DFT results

formula, symmetry, case, theory, theoretical energy gap [eV]
NbCrGe, P-62m, -, DFT-PBEsol, 0.00
ordered PtPdGe0.5Si1.5, Pm, under biaxial strain of -2% in the (001) plane, DFT-PBEsol, 0.00
tetragonal lead titanium oxide, P4mm, -, GW (G0W0@PBE), 3.55
TaMnB2, Amm2, -, DFT-PBEsol, 0.00